Task: estimate the r²SCAN-D4//ωB97X-D3(BJ) result for the gas-phase dissociative ionization e⁻ + Ta(NEt2)3 → Ta(NEt2)2⁺ (rearranged) + NEt2 + 2 e⁻ (remark: not checked against measurements; a ground state's spin is unsure).
Answer: 0 K thermochemical threshold energy 8.81 eV

Task: estimate the RPBE on rescaled PBEsol geometries result for the H adatom on the (100) surface of Cu (Fm-3m, #225) (unreconstructed vicinal (9 -1 1) surface, steps along [011], terrace width 11.4 Å, one H per 7.6 Å of step length, H at a step site, bound to 1 step-edge and 2 step-foot Cu atoms) (remark: not checked against measurements).
Answer: energy relative to the most stable terrace site 0.08 eV

Q: What does r²SCAN+rVV10 give for a single Ru adatom on Co(0001) with Mg in a quarter of its top layer (remark: not checked against measurements; the added element's arrangement is assumed)?
A: The lowest hopping diffusion barrier is 1.278 eV and the exchange diffusion barrier with a surface atom is 1.449 eV.

Q: What does binary-encounter-Bethe (BEB) theory on Hartree-Fock orbitals with an ωB97M-V threshold give for gaseous IrOBr3 (name: tribromooxoiridium) (remark: not checked against measurements; Hartree-Fock's electronic state may differ from DFT's)?
A: The total electron ionization cross section at 70 eV is 16.7 Å², the total electron ionization cross section at 100 eV is 16.2 Å², the total electron ionization cross section at 200 eV is 12.7 Å², the total electron ionization cross section at 500 eV is 7.46 Å² and the total electron ionization cross section at 1000 eV is 4.52 Å².

Task: estimate the ωB97M-V//ωB97X-D3(BJ) result for gaseous CH (name: methylidyne).
Answer: energy of the optimised cation relative to the vertically ionised molecule 0.00 eV and ΔE for anion relaxation from the neutral equilibrium structure 0.00 eV

Task: estimate the rev-vdW-DF2 result for Pt(111) slab with a NH3 adsorbate layer (slab area 1.29 × 10⁻¹⁴ cm² per cell) (remark: at best metastable in rev-vdW-DF2).
Answer: Φ(θ = 6.2 nm⁻²) 2.47 eV and Δq_Bader per adsorbate (mean, negative for electron gain) at 6.2 nm⁻² 0.09 e

Q: What does r²SCAN ΔSCF on r²SCAN+rVV10 geometries give for an O atom (in C5H7O2; bonded to C, and to 3 Mo of the surface; one of 2 alike) of reacted acetylacetone (enol) (split into C5H7O2 (on Mo) and H (on Mo)) on 0.5 ML O(3-fold hollow)/Mo(110)-(2×1) (coverage = 0.89/nm2) (remark: its lab check passed, but had no case like this; other products may be lower)?
A: The binding energy Eb of the oxygen 1s level with respect to the Fermi energy after calibration to one experimental line is 532.33 eV.

Q: What does r²SCAN-D4//ωB97X-D3(BJ) give for the gas-phase dissociative ionization e⁻ + Sn(NMe2) → Sn + NMe2⁺ + 2 e⁻ (remark: not checked against measurements; an atom's spin-orbit lowering may be too small; a ground state's spin is unsure; the ion is taken intact, though it has a lower isomer)?
A: The 0 K thermochemical threshold energy is 11.05 eV.

Q: What does DFT (r2SCAN) give for beryllium-doped HfO2 in the polar Pca2_1 phase, Be on 9.38% of cation sites with compensating V_O on 4.69% of O sites (no applied stress, one SQS realization with cell contents Hf29Be3O61) (remark: not checked against measurements; the polar phase is strongly distorted; a more distorted form of the stress-free polar phase is lower)?
A: The cell length a is 5.216 Å, the b-axis length is 5.047 Å and the unit-cell dimension along the c axis is 5.033 Å.

Task: estimate the r²SCAN-D4/SMD//B3LYP-D4 result for the aqueous cleavage of the Sn-O bond of Sn(OH)3-OGa(OH)2(H2O) (a cluster model of an oxide of In, Ga, Zn or Sn, such as IGZO or ITO) by HF (3 additional explicit water molecules, 1 M etchant, pathway in which the metal first binds the incoming group) (remark: this method missed its lab check; includes the metal's uptake of water; the metal may hold too few waters; forms with a further bridge, which can be much lower, were left out).
Answer: Gibbs free energy of the reactant complex relative to the separated reactants at 25 °C -75.8 kJ/mol, free energy of the Sn–F bond-forming transition state TS1 relative to the isolated reactants at 25 °C -33.6 kJ/mol, Gibbs energy with respect to the infinitely separated reactants of the intermediate with the bond intact and a new group other than water coordinated to the metal at 25 °C -101.5 kJ/mol, Gibbs energy of the Sn–O cleavage transition state (TS2) at 25 °C measured from the reactants at infinite separation -49.6 kJ/mol and free energy of the product complex with respect to the isolated reactants at 25 °C -91.5 kJ/mol

Task: estimate the a mean-field microkinetic model on rev-vdW-DF2 (worse than guessing on published processes) result for thermal ALD of RuAl on Al-terminated RuAl(100) using RuF5 and then Al(CH3)3 (doses: 10 Pa for 2 s then 100 Pa for 10 s, with 5 s purges) (remark: this model missed its lab check; saturation is unsure, as dense layers rebuild the surface; no growth of RuAl, with solid AlF3 favoured; that may be false, as this functional puts deposition too far uphill).
Answer: net Al atom uptake per ALD cycle at 100 °C 0.00 atoms/nm² and net Ru atom uptake per ALD cycle at 100 °C 0.00 atoms/nm²

Task: estimate the DFT (r2SCAN) result for Ni7Hf3 (P-1, #2) (r2SCAN-relaxed structure, a < b < c).
Answer: mean Fermi velocity vF 2.23 ×10⁵ m/s

Q: What does r²SCAN with semicore states give for an O atom (bonded to 1 Ga and 2 Zn at 1.80 to 1.88 Å) in amorphous phase of In-Ga-Zn-O with 1:3:6 cation stoichiometry (quenched sample no. 3, free of defects) (remark: such values missed their lab check; a learned potential made the glass)?
A: The nuclear quadrupole coupling constant C_Q of ¹⁷O is 4.99 MHz.

Q: What does r²SCAN + a Boltzmann size-effect model give for Rh2Si (Pnma) ((101) top surface, current in that plane and perpendicular to [010], single crystal with fully diffuse surfaces) (remark: not checked against measurements; its bulk resistivity comes from a calculation that missed its lab check)?
A: The thin-film resistivity at 295 K and 5 nm thickness is 62.5 μΩ-cm, the thin-film resistivity at 295 K and 10 nm thickness is 55.3 μΩ-cm and the thin-film resistivity at 295 K and 20 nm thickness is 51.8 μΩ-cm.

Task: estimate the ωB97X-D3(BJ) result for the gas-phase ligand exchange TiBr4 + SiH3N(CH3)2 → Ti(N(CH3)2)Br3 + SiH3Br.
Answer: ΔS_rxn at 298 K and 1 bar 7.5 J/(mol K) and change in zero-point energy on reaction -1.1 kJ/mol

Q: What does a mean-field microkinetic model on RPBE//rev-vdW-DF2 (worse than guessing on published processes) give for three-step thermal ALD of Ru on Ru(0001) with the pulse sequence Ru(acac)2(CO)2–O2–CH3OH (doses: 10 Pa for 2 s then 100 Pa for 10 s then 100 Pa for 10 s, with 5 s purges, acac: acetylacetonate) (remark: this model missed its lab check; the model has no sink for the precursor's carbon, so any that stays limits growth; no growth of Ru, with solid RuO2 favoured; that may be false, as this functional puts deposition too far uphill)?
A: The net Ru atom uptake per ALD cycle at 100 °C is 0.00 atoms/nm², the net Ru atom uptake per ALD cycle at 200 °C is 0.00 atoms/nm² and the net Ru atom uptake per ALD cycle at 300 °C is -0.024 atoms/nm².

Q: What does r²SCAN+rVV10//rev-vdW-DF2 give for the rearrangement of Ti(NH2)F* into Ti(HF)(NH)* on the N/Ti termination of TiN(100) (remark: the same calculation in rev-vdW-DF2 missed its lab check; probably too high; only an estimate, as no saddle converged; a reactant or product has no intact minimum)?
A: The transition-state energy relative to the adsorbed reactant is 3.18 eV.

Task: estimate the B2GP-PLYP-D3(BJ)//ωB97X-D3(BJ) result for the gas-phase ion-pair formation e⁻ + SiF2(OSiMe3) → SiF2⁻ + OSiMe3⁺ (rearranged) + e⁻ (remark: not checked against measurements).
Answer: 0 K thermochemical threshold energy 9.46 eV

Task: estimate the transition-state theory on optB88-vdW//r²SCAN+rVV10 result for the reaction O-H* + Ru(EtCp)2 → O-Ru(EtCp)* + EtCpH (Ru(EtCp)2 = bis(ethylcyclopentadienyl)ruthenium) at a full inhibitor layer of pivalic acid (bound by tBuCOOH + OH* → C5H9O2* + H2O; 0.7 per nm²) on methylated amorphous SiO2 (a model of SiOCH), with 2.8 Si-CH3 and 1.4 OH per nm² (1.45 nm² cell, gas at 10 Pa) (remark: not checked against measurements; one patch of a glass that a learned potential made; the slab may have a lower form; with estimated vibrations).
Answer: Arrhenius Ea of the reaction from the adsorbed state at 250 °C 2.21 eV, log10 of the rate constant from the adsorbed state in s⁻¹ at 250 °C -8.1, lg(k_rev/s⁻¹), T = 250 °C 7.2, −kB d ln k_des/d(1/T) of the gaseous product at 250 °C 1.33 eV, log10 of the desorption rate constant of the gaseous product in s⁻¹ at 250 °C 6.4 and log10 of the reaction probability per impingement at T = 250 °C -18.7

Q: What does DFT (r2SCAN) give for an O atom (bonded to 3 In and 1 Zn; to 4 In without the defect; 3.46 Å from the defect) at an O vacancy (charge 0; the missing O was bonded to 4 In; nearest metals In at 1.8 Å, In at 2.0 Å, In at 2.8 Å, In at 2.8 Å and In at 3.7 Å) in amorphous InZnO_x (In/Zn = 5/1) (remark: not checked against measurements; a learned potential made the glass; the structure isn't a minimum in HSE06; it may ionize in a larger cell; includes a lasting rearrangement of the glass; with the core hole its sign may differ)?
A: The initial-state contribution to the O 1s binding energy shift from the average over O atoms in the defect-free film is -0.51 eV and the ΔEB(O 1s, initial state) with respect to the same site in the defect-free cell is -0.14 eV.

Q: What does rev-vdW-DF2//r²SCAN+rVV10 give for the etch reaction InF3(s) + Hacac(g) → InF2(acac)(g) + HF(g) of periodic bulk crystal of InF3 (R-3c) (remark: only r2SCAN+rVV10 has a lab check's verdict)?
A: The ΔE_overall per atom removed is 2.15 eV.

Task: estimate the B2GP-PLYP-D3(BJ)//ωB97X-D3(BJ) result for gas-phase WOS fragmenting into WO and atomic sulfur (remark: not checked against measurements; a ground state's spin is unsure).
Answer: BDE(0 K) 4.94 eV

Q: What does DFT (r2SCAN) give for P substituting for Al at the metastable form of the coincidence interface of RuAl(110) with O-terminated α-quartz SiO2(0001) (on the most strongly compressed Al site, 1.26 nm²/solute, 10:6 matched surface cells, rotated 0°, SiO2 strained by 1.1%/-1%) (remark: not checked against measurements; an idealized interface, with no sites tried inside the SiO2; the partner has distorted; the clean interface may be only metastable; may not be fully relaxed; the host has moments that may be an artifact; the interface was relaxed in a higher electronic state)?
A: The energy change on moving the solute from a substitutional site in bulk RuAl to the segregation site is -0.46 eV.

Task: estimate the transition-state theory with Eckart tunneling on ωB97M-V//ωB97X-D3(BJ) result for the gas-phase addition Mo((CH3)3CN)2(N(CH3)2)2 + NH3 → Mo((CH3)3CNH)((CH3)3CN)(N(CH3)2)2(NH2) (remark: not checked against measurements; may be far slower at low pressure).
Answer: log10 rate constant (cm3 molecule-1 s-1, 100 °C, high-P limit) -29.4, log10 rate constant (cm3 molecule-1 s-1, 200 °C, high-P limit) -26.5, log10 rate constant (cm3 molecule-1 s-1, 300 °C, high-P limit) -24.4 and log10 rate constant (cm3 molecule-1 s-1, 400 °C, high-P limit) -22.9